With HSE06 on r2SCAN geometries, we obtain for an In atom (neighbours O at 2.11, 2.12, 2.17, 2.20, 2.25 and 2.54 Å; nearest metal In at 3.21 Å; 2.58 Å from the defect) at interstitial H (charge +1; as a hydroxyl; nearest metals In at 2.6 Å, In at 2.6 Å, In at 2.6 Å, In at 3.1 Å and In at 3.5 Å) in In2O3 in the amorphous state (remark: such values missed their lab check, which had only other elements; a learned potential made the glass) a ¹¹⁵In quadrupolar coupling constant C_Q of 228 MHz and a ηQ of 0.67.

Calculations on Ta(NMe2)5 adsorbed on Ge(100)-(2×1), with one Cl on each dimer atom (coverage 0.78 per nm², intact) with r2SCAN+rVV10 (remark: the gap nearly closes, so it's sensitive to the cell and method) yield an energy cost of deforming the surface to its adsorbed geometry of 0.01 eV, a molecular deformation energy on adsorption of 0.02 eV, an interaction energy of adsorbate and substrate frozen in their adsorbed geometries of -0.75 eV and a nonlocal vdW term of the adsorption energy of -0.56 eV.

With PBEsol (partly with r2SCAN force constants) + T-matrix and Boltzmann transport, we obtain for a zinc dopant on an indium site in hexagonal InN (charge -1, no free-carrier scattering, 1e20 defects/cm³) (remark: the same calculation in r2SCAN missed its lab check on dopants that give free carriers; the defect's scattering is probably a little low; the host's gap nearly or wholly closes in this functional) an average inverse relaxation time for phonon-defect scattering at 0.5 THz (force-constant change ΔK only) of 0.0022 ns⁻¹, an average inverse relaxation time for phonon-defect scattering at 1 THz (force-constant change ΔK only) of 0.048 ns⁻¹, an average inverse relaxation time for phonon-defect scattering at 1.5 THz (force-constant change ΔK only) of 0.30 ns⁻¹, an average inverse relaxation time for phonon-defect scattering at 2 THz (force-constant change ΔK only) of 1.2 ns⁻¹, an average inverse relaxation time for phonon-defect scattering at 3 THz (force-constant change ΔK only) of 11 ns⁻¹ and an average inverse relaxation time for phonon-defect scattering at 4 THz (force-constant change ΔK only) of 18 ns⁻¹.

With rev-vdW-DF2//r2SCAN+rVV10, we obtain for the reaction O-H* + Ru(EtCp)2 → O-Ru(EtCp)* + EtCpH (Ru(EtCp)2 = bis(ethylcyclopentadienyl)ruthenium) at a full inhibitor layer of 3-hexyne (bound by hexyne + H* → C6H11*; 2.7 per nm²), less one molecule per cell, on amorphous TiO2 with 4.1 OH per 100 Å² of surface (1.46 nm² cell) (remark: not checked against measurements; an unconfirmed saddle; one patch of a glass that a learned potential made) a TS energy relative to separated reactants of 1.23 eV, an activation energy Ea referenced to the adsorbed state of 2.18 eV and a ΔETS, inhibited minus uninhibited surface, each at its best site of 0.77 eV.